Formula; Symmetry; System; Theory; Remark; Result
excess Mo atom in non-crystalline Ta3N5; -; q = +5, EF = Eg/2 above the VBM, average of the lowest-energy sites of all cells; r²SCAN; "not checked against measurements; a learned potential made the glass"; "solution energy relative to bulk Mo -2.46 eV; solution energy referenced to the isolated Mo atom -8.07 eV"
Ni2Si; Pnma; gallium replacing silicon; optB86b-vdW on r2SCAN geometries; not checked against measurements; solution energy of Ga relative to bulk Ga and bulk Si 0.43 eV
TaN; P-62m; gold replacing nitrogen; RPBE on r2SCAN geometries; "not checked against measurements; may not be converged with the cell's size"; E_sol(Au) vs. bulk Au and N2 8.61 eV
Mo3Al; Pm-3n; platinum replacing molybdenum; optB86b-vdW on r2SCAN geometries; not checked against measurements; solution energy of Pt relative to bulk Pt and bulk Mo 0.32 eV
PtAl2; Fm-3m; nickel replacing aluminum; r²SCAN; not checked against measurements; solution energy of Ni relative to bulk Ni and bulk Al 1.52 eV
MoC; P-6m2; tin replacing carbon, chemical potentials bounded by the elemental phases or spontaneous vacancy formation, competing compounds not considered; PBEsol on r2SCAN geometries; not checked against measurements; "Sn impurity formation energy in the Mo-rich limit, referenced to bulk Sn 7.79 eV; Sn impurity formation energy in the C-rich limit, referenced to bulk Sn 8.24 eV"
excess Bi atom in non-crystalline Ni55W45; -; initially placed in the largest voids and relaxed, averaged over sites; r²SCAN; "not checked against measurements; a learned potential made the glass"; solution energy relative to bulk Bi 2.26 eV
IrSi; Pnma; sodium replacing iridium, chemical potentials bounded by the elemental phases or spontaneous vacancy formation, competing compounds not considered; RPBE on r2SCAN geometries; not checked against measurements; "Na impurity formation energy in the Ir-rich limit, referenced to bulk Na 2.38 eV; Na impurity formation energy in the Si-rich limit, referenced to bulk Na 1.05 eV"